compound, symmetry, system, method, result, experiment
Sc5As2S, "Pnma, orthorhombic", -, r²SCAN, energy of formation -1.35 eV per atom, -
Ta3V3MoSe14, "R3, rhombohedral", -, r2SCAN+D4, volume 21.8 Å³ per atom, -
ordered Mg0.4Cd0.2Zn0.4S, "Pm, monoclinic", -, r²SCAN, volume 21.9 Å³ per atom, -
Rb2ZnZrSeS3, "Cm, monoclinic", -, r²SCAN, shear modulus 22 GPa; Young's modulus 56 GPa, -
LiCd2InSe2S2, "Pmc21, orthorhombic", -, r2SCAN+rVV10, calculated band gap 1.43 eV, -
BeSi2B2, "P63mc, hexagonal", -, HSE06, calculated band gap 0.76 eV, -
Ta2NiOs3Rh2, "P4mm, tetragonal", -, r²SCAN, net moment 0.00 μB per atom, -
TaAlSi, "Fdd2, orthorhombic", -, r2SCAN+rVV10, shear modulus 106 GPa; Young's modulus 263 GPa, -
ordered Sr2.5Ca0.5SiO5, "P4/mcc, tetragonal", -, HSE06, energy of formation -3.00 eV per atom, -
Ti7In2Ga2B8, Pmn21, (010) surface, r²SCAN, work function 4.36 eV, -
SnTe2 (tin ditelluride), "Pnnm, orthorhombic", -, r2SCAN+rVV10, net moment 0.00 μB per atom, -
FeNi3, "Cmmm, orthorhombic", -, r²SCAN, largest atomic moment 3.12 μB; magnetisation 1.38 T; size of the spin polarisation at Fermi level 61 %; lead of parallel spins over the best other order 48 meV per magnetic atom, "FeNi3 (Pm-3m): ordered moment 3 μB (for Fe, ordered alloy, approximate value, neutron scattering); FeNi3 (Pm-3m): saturation magnetisation 1.265 T (300 K)"
Ru3Pt2, "R3m, rhombohedral", (0001)-oriented surface, r²SCAN, surface energy 1.24 J/m², -
SiC, P-6m2, -, HSE06, calculated least direct gap 2.91 eV, "SiC (cubic, F-43m): smallest direct gap 6.0 eV (300 K)"
K4Si5O12, "I-4, tetragonal", -, HSE06, calculated band gap 5.84 eV, -
CsHgCl3, "P32, trigonal", S-for-Cl substitution (SCl), "the study of a defect (r2SCAN+rVV10, against HSE06's band edges)", "defect's formation energy in mid-gap, under the growth that favours it 1.29 eV", -
Ba5(BO3)3Br, "C2221, orthorhombic", -, r2SCAN+rVV10, density 5.05 g/cm³; energy above competing phases -6 meV/atom; cohesive energy 6.23 eV/atom, -
Pd2GaSi, "P21, monoclinic", -, r²SCAN, calculated band gap 0.00 eV, -
CuAl3O6, R3, -, HSE06, calculated least direct gap 2.77 eV, -
Cs2Zr27Bi18N18, P3m1, -, r²SCAN, energy of formation -1.19 eV per atom, -
Ag23PbHgO4(PO4)7, "P1, triclinic", -, r2SCANh, density 6.75 g/cm³, -
NaCuSnTe2, Pnma, -, r2SCAN+rVV10, density 5.83 g/cm³; cohesive energy 3.15 eV/atom, -
Zn11SnTe8Se4, P1, -, r²SCAN, electronic permittivity by r2SCAN 8.21, -
Dy3CdO2(BH4)2Br4F, P3, -, r2SCAN+rVV10, volume 14.5 Å³ per atom, -
Ag2CdGeTe2Se2, C2, -, HSE06, calculated least direct gap 0.79 eV; calculated band gap with spin-orbit coupling 0.63 eV, -
CoB, Cmcm, (101) surface, r²SCAN, work function 5.26 eV, -
AcAl3Te6, "P4/ncc, tetragonal", -, HSE06, calculated least direct gap 2.06 eV; calculated band gap with spin-orbit coupling 1.80 eV, -
SrMo2O7, "P-1, triclinic", -, HSE06, calculated least direct gap 3.24 eV, -
TlAlTiGeO6, "C2, monoclinic", -, "derived from HSE06, and from the study of self-trapping (r2SCAN, with the carrier's self-interaction removed), with any spin-orbit correction", "calculated band gap, with any spin-orbit shift, less the depth of the self-trapped electron's level 2.94 eV", -
RaB2O4, Pbcn, -, r2SCAN+rVV10, density 5.00 g/cm³; cohesive energy 6.53 eV/atom, -
ScIrMo6O16, "Immm, orthorhombic", -, r2SCAN+U, density 6.47 g/cm³; energy above competing phases 37 meV/atom; states at Fermi level 0.16 per eV per atom, -
SrCa2SiO5, "R3m, rhombohedral", (11-20)-oriented surface, r²SCAN, adsorption energy of whole CH4 in r2SCAN -0.27 eV, -